{"formula": "Cu2NiCrO4", "sg": "P2/m", "xc": "r²SCAN+U", "shear modulus [GPa]": 53, "Young's modulus [GPa]": 143}
{"formula": "Ag2BaGeSe4", "sg": "No. 23", "xc": "r²SCAN+rVV10", "shear modulus [GPa]": 16, "Young's modulus [GPa]": 43}
{"formula": "C2Hg2NbTi3", "sg": "No. 156", "xc": "r2SCAN", "shear modulus [GPa]": 74, "Young's modulus [GPa]": 190}
{"formula": "Ho2Au5", "sg": "P21/m", "xc": "PBE", "shear modulus [GPa]": 31.8, "Young's modulus [GPa]": 87}
{"formula": "Na2Au", "sg": "I4/mcm", "xc": "r²SCAN+rVV10", "shear modulus [GPa]": 13, "Young's modulus [GPa]": 33}
{"formula": "HRbSc2Te2", "sg": "No. 123", "xc": "r²SCAN+rVV10", "shear modulus [GPa]": 23.2, "Young's modulus [GPa]": 57}
{"formula": "W2C", "sg": "Pnma", "xc": "r2SCAN", "shear modulus [GPa]": 175.4, "Young's modulus [GPa]": 450, "experiment": "W2C (phase not stated): Young's modulus 414 GPa (278 K)"}
{"formula": "MgPdSc", "sg": "No. 189", "xc": "r2SCAN", "shear modulus [GPa]": 16, "Young's modulus [GPa]": 44}